| formula | space group | case | functional | remark | result |
|---|---|---|---|---|---|
| monoclinic scandium indium nitride (Sc₅InN₆) | C2/m, #12 | (100) biaxial strain, ε = -1% | PBEsol | - | volume per atom 11 Å3/atom |
| γ-trisilicon tetranitride | Fd3̄m, #227 | - | r2SCAN | doubtful: it includes the strain energy of another functional's geometry | energy difference ΔE with respect to the P63/m phase 169.4 meV atom⁻¹ |
| Ta2O5 | Cmmm | -1.5% uniaxial strain along [100] | PET-OMat-S (machine-learned potential) | - | energy relative to the unstrained structure 2.442 meV atom⁻¹; uniaxial normal stress (compression negative) -3.675 GPa |
| trigonal In₂Ga₂Se₃Te | P3m1, #156 | (0001) biaxial strain, ε = -0.8% | r2SCAN+D3(BJ) | - | relative change in the (0001) interplanar spacing 0.422 % |